{"compound": "bare W(110)", "system": "reaction Si(nPr)(OMe)3 → Si(nPr)(OMe)2* + OMe* (Si(nPr)(OMe)3 = trimethoxy(propyl)silane), 1.13 nm² cell", "method": "rev-vdW-DF2//r²SCAN+rVV10", "remark": "r2SCAN+rVV10 missed its lab check on barriers", "transition-state energy (relative to the separated reactants) [eV]": -1.91}
{"compound": "clean Si(001)-(2×1) surface with rebonded SB step edges", "system": "reaction AsH2C(CH3)3(g) → AsHC(CH3)3* + H* (dissociative adsorption) at the two atoms of the upper terrace's last dimer (bare Si and bare Si), slab model with a 4.73 nm² lateral cell", "method": "r²SCAN+rVV10", "remark": "a bare dimer is flat rather than buckled in some state; a structure isn't fully relaxed; the steps were kept buckled, though a level form with spins is lower in some methods", "length of the new As-Si bond in the product [Å]": 2.38, "length of the new H-Si bond in the product [Å]": 1.49}